DFT results

cubic Y2O3 (Ia-3), Ca on Y's site next to Zr on Y's site, charge -1, spin 1/2, on the Y site with 6 O at a mean 2.28 Å and the Y site with 6 O at a mean 2.28 Å, about C1 symmetry, nucleus: O with 1 Zr at 2.15 Å and 3 Y at 2.25 to 2.32 Å, 2.15 Å from the atom with the most spin / PBEsol on HSE06 geometries / isotropic ¹⁷O hyperfine coupling a: -8.61 MHz / axial ¹⁷O hyperfine coupling b (A∥ = a + 2b): -3.75 MHz / quadrupole coupling eQVzz/h of ¹⁷O: -1.23 MHz / net spin on the atom (in its Voronoi cell): 0.069 electrons
α-Al2O3 (R-3c), Ca on Al's site next to Si on Al's site, charge -1, spin 1/2, about C1 symmetry, nucleus: O with 3 Al at 1.80 to 1.94 Å, 2.36 Å from the atom with the most spin / r2SCAN on HSE06 geometries (remark: this charge is never the stable one; in a test radical the isotropic part was over 25% off the all-electron value) / isotropic ¹⁷O hyperfine coupling a: -111 MHz / axial ¹⁷O hyperfine coupling b (A∥ = a + 2b): -11.6 MHz
ordered Hf₀.₅Zr₀.₅O₂ (Pc), complex of F on the O site and F on the O site (F_O–F_O), polar orthorhombic phase, Hf and Zr in alternate (001) planes, charge +1, spin 1/2, on the O site with 1 Hf and 2 Zr at a mean 2.11 Å and the O site with 2 Hf and 1 Zr at a mean 2.11 Å, about C1 symmetry, nucleus: O with 2 Hf at 2.02 to 2.15 Å and 1 Zr at 2.14 Å, 3.52 Å from the atom with the most spin / r2SCAN on HSE06 geometries (remark: this charge is never the stable one; in a test radical the isotropic part was over 25% off the all-electron value) / isotropic ¹⁷O hyperfine coupling a: -18.4 MHz / axial ¹⁷O hyperfine coupling b (A∥ = a + 2b): -2.52 MHz
tetragonal rutile stannic oxide, C on the O site (C_O), charge +3, spin 1/2, about C1 symmetry, nucleus: O with 1 C at 1.38 Å and 2 Sn at 2.25 to 2.29 Å, 1.38 Å from the atom with the most spin / DD-PBE0 on HSE06 geometries (remark: this charge is never the stable one; a lower, rearranged state exists) / isotropic ¹⁷O hyperfine coupling a: -3.91 MHz / axial ¹⁷O hyperfine coupling b (A∥ = a + 2b): -8.42 MHz / quadrupole coupling eQVzz/h of ¹⁷O: -7.78 MHz / net spin on the atom (in its Voronoi cell): 0.048 electrons
wurtzite ZnO (P63mc), Os on Zn's site, charge +3, spin 1/2, about Cs symmetry, nucleus: O with 1 Os at 1.79 Å and 2 Zn at 2.16 Å, 1.79 Å from the atom with the most spin / HSE06 hybrid DFT / isotropic ¹⁷O hyperfine coupling a: -11.5 MHz / axial ¹⁷O hyperfine coupling b (A∥ = a + 2b): -24.8 MHz / quadrupole coupling eQVzz/h of ¹⁷O: 4.27 MHz / field-gradient asymmetry η: 0.73 / net spin on the atom (in its Voronoi cell): 0.138 electrons / net s spin on the atom (in its PAW sphere): 0.002 electrons
magnesia (MgO), complex of Li on the Mg site and Li on the Mg site (Li_Mg–Li_Mg), charge -1, spin 1/2, about C2v symmetry, nucleus: O with 4 Mg at 2.09 to 2.13 Å and 2 Li at 2.33 to 2.34 Å, with the most spin / HSE06 hybrid DFT (remark: HSE06, which gave the structure, may spread the hole too far) / isotropic ¹⁷O hyperfine coupling a: -38.5 MHz / axial ¹⁷O hyperfine coupling b (A∥ = a + 2b): -109 MHz / quadrupole coupling eQVzz/h of ¹⁷O: -14.3 MHz / field-gradient asymmetry η: 0.05 / net spin on the atom (in its Voronoi cell): 0.723 electrons / net s spin on the atom (in its PAW sphere): 0.010 electrons
HfO2 (Pca21), Al on Hf's site next to interstitial H, charge +1, spin 1/2, about C1 symmetry, nucleus: O with 2 Hf at 2.04 to 2.13 Å and 1 O at 2.29 Å, with the most spin / PBEsol on HSE06 geometries (remark: a lower, rearranged state exists; the electron may be partly the host's own) / isotropic ¹⁷O hyperfine coupling a: -23.3 MHz / axial ¹⁷O hyperfine coupling b (A∥ = a + 2b): -76.0 MHz / quadrupole coupling eQVzz/h of ¹⁷O: -7.79 MHz / net spin on the atom (in its Voronoi cell): 0.492 electrons
α-quartz silicon dioxide (P3₂21), complex of Ga on the Si site and a Li interstitial (Ga_Si–Liᵢ), charge +1, spin 1/2, about C1 symmetry, nucleus: O with 1 Si at 1.70 Å and 1 Ga at 1.93 Å, with the most spin / HSE06 hybrid DFT (remark: HSE06, which gave the structure, may spread the hole too far) / isotropic ¹⁷O hyperfine coupling a: -50.7 MHz / axial ¹⁷O hyperfine coupling b (A∥ = a + 2b): -127 MHz / quadrupole coupling eQVzz/h of ¹⁷O: -13.3 MHz / field-gradient asymmetry η: 0.61 / net spin on the atom (in its Voronoi cell): 0.836 electrons / net s spin on the atom (in its PAW sphere): 0.012 electrons
monoclinic ZrO2 (P21/c), Pd on Zr's site, charge -1, spin 1/2, about C1 symmetry, nucleus: O with 1 Pd at 1.97 Å and 2 Zr at 2.03 to 2.13 Å, 1.97 Å from the atom with the most spin / PBEsol on HSE06 geometries / isotropic ¹⁷O hyperfine coupling a: -11.4 MHz / axial ¹⁷O hyperfine coupling b (A∥ = a + 2b): -3.88 MHz / quadrupole coupling eQVzz/h of ¹⁷O: -5.63 MHz / net spin on the atom (in its Voronoi cell): 0.022 electrons
4H-SiC (P63mc), Sc on Si's site next to interstitial O, 4H polytype, charge 0, spin 1/2, on the quasi-cubic site of Si, about Cs symmetry, nucleus: O with 1 C at 1.36 Å, 1 Si at 1.66 Å and 1 Sc at 2.03 Å, part of the defect, 1.36 Å from the atom with the most spin / HSE06 hybrid DFT / isotropic ¹⁷O hyperfine coupling a: -11.8 MHz / axial ¹⁷O hyperfine coupling b (A∥ = a + 2b): -13.2 MHz / quadrupole coupling eQVzz/h of ¹⁷O: 8.82 MHz / field-gradient asymmetry η: 0.82 / net spin on the atom (in its Voronoi cell): 0.078 electrons / net s spin on the atom (in its PAW sphere): 0.001 electrons
IGZO (InGaZnO₄) (P2/m), complex of W on the In site and a Zn vacancy (W_In–V_Zn), Ga and Zn ordered in rows, charge 0, spin 1/2, on the In site with 6 O at a mean 2.19 Å, about C1 symmetry, nucleus: O with 1 Ga at 1.92 Å, 2 In at 2.16 to 2.19 Å and 1 W at 2.60 Å, 2.6 Å from the atom with the most spin / HSE06 hybrid DFT (remark: sensitive to the k-mesh; rough, as it's sensitive to the k-mesh) / isotropic ¹⁷O hyperfine coupling a: -17.0 MHz / axial ¹⁷O hyperfine coupling b (A∥ = a + 2b): -1.44 MHz
zircon-type hafnium orthosilicate, complex of Ti on the Hf site and an O vacancy (Ti_Hf–V_O), charge -2, spin 1, about Cs symmetry, nucleus: O with 1 Si at 1.61 Å, 1 Hf at 2.06 Å and 1 Ti at 2.27 Å, 2.27 Å from the atom with the most spin, mean of 2 alike / PBEsol on HSE06 geometries / isotropic ¹⁷O hyperfine coupling a: -1.08 MHz / axial ¹⁷O hyperfine coupling b (A∥ = a + 2b): -1.39 MHz / quadrupole coupling eQVzz/h of ¹⁷O: -2.85 MHz / net spin on the atom (in its Voronoi cell): 0.030 electrons
hexagonal lanthana (P-3m1), complex of F on the O site and Ge on the La site (F_O–Ge_La), charge -1, spin 1/2, on the O site with 4 La at a mean 2.39 Å, about C1 symmetry, nucleus: O with 1 Ge at 1.99 Å and 5 La at 2.63 to 2.96 Å, 1.99 Å from the atom with the most spin / HSE06 hybrid DFT (remark: this charge is never the stable one) / isotropic ¹⁷O hyperfine coupling a: -4.45 MHz / axial ¹⁷O hyperfine coupling b (A∥ = a + 2b): -6.77 MHz / quadrupole coupling eQVzz/h of ¹⁷O: -3.26 MHz / field-gradient asymmetry η: 0.18 / net spin on the atom (in its Voronoi cell): 0.056 electrons / net s spin on the atom (in its PAW sphere): 0.001 electrons
sinoite (disilicon dinitride oxide), Ni on the Si site (Ni_Si), charge -1, spin 3/2, about C1 symmetry, nucleus: O with 2 Si at 1.62 to 1.63 Å, 4.33 Å from the atom with the most spin / DD-PBE0 on HSE06 geometries / isotropic ¹⁷O hyperfine coupling a: -0.80 MHz / axial ¹⁷O hyperfine coupling b (A∥ = a + 2b): -0.40 MHz / quadrupole coupling eQVzz/h of ¹⁷O: -5.22 MHz / net spin on the atom (in its Voronoi cell): 0.006 electrons
tetragonal STO, complex of F on the O site and Mg on the Ti site (F_O–Mg_Ti), charge 0, spin 1/2, on the O site with 4 Sr and 2 Ti at a mean 2.49 Å, about C1 symmetry, nucleus: O with 1 Ti at 1.84 Å, 1 Mg at 2.01 Å and 4 Sr at 2.72 to 2.85 Å, 2.78 Å from the atom with the most spin / HSE06 hybrid DFT (remark: this charge is never the stable one; some of the distortion may be the host's own) / isotropic ¹⁷O hyperfine coupling a: -9.43 MHz / axial ¹⁷O hyperfine coupling b (A∥ = a + 2b): -8.43 MHz / quadrupole coupling eQVzz/h of ¹⁷O: -1.02 MHz / field-gradient asymmetry η: 0.26 / net spin on the atom (in its Voronoi cell): 0.048 electrons / net s spin on the atom (in its PAW sphere): 0.002 electrons
ZrSiO4 (I41/amd), P on Si's site next to a vacancy of O, charge 0, spin 1/2, about Cs symmetry, nucleus: O with 1 Si at 1.63 Å and 2 Zr at 2.16 to 2.19 Å, 2.16 Å from the atom with the most spin / PBEsol on HSE06 geometries / isotropic ¹⁷O hyperfine coupling a: 6.66 MHz / axial ¹⁷O hyperfine coupling b (A∥ = a + 2b): -1.10 MHz / quadrupole coupling eQVzz/h of ¹⁷O: -2.71 MHz / net spin on the atom (in its Voronoi cell): 0.057 electrons